Calculated properties

We ran HSE06 on trigonal BaTiTeO6 (space group P312, #149) and found that its calculated band gap is 4.2 eV.
When monoclinic rubidium lanthanum yttrium telluride Rb3La2YTe6 (space group C2/m, #12) is calculated with r²SCAN+rVV10, the formation energy is -1.7 eV/atom.
When La3BeTiS7 (space group P63) is calculated with r2SCAN, the distance to the next valence band of its spin is 0.00 eV.
When hexagonal zirconium iron antimonide ZrFeSb (space group P63mc, #186) is calculated with r2SCAN, the net magnetic moment is 0.0 μB/atom.